DFT results

* α-cristobalite SiO₂(101) with 4.9 Q3 silanols (single Si-OH) per nm², reaction O-SiMe3* + AlMe3 → O-AlMe2* + SiMe4 (inhibitor's displacement; following O-H* + SiMe3(NMe2) → O-SiMe3* + HNMe2; the grafted Si is bonded to one O of the surface), A = 1.63 nm² per surface cell: r2SCAN+rVV10 Bader charge of the reacting O atom at the transition state -1.71 e, Bader charge of the reacting Si atom at the transition state 2.85 e, Bader charge of the reacting Al atom at the transition state 2.43 e, Bader charge of the reacting C atom at the transition state -0.75 e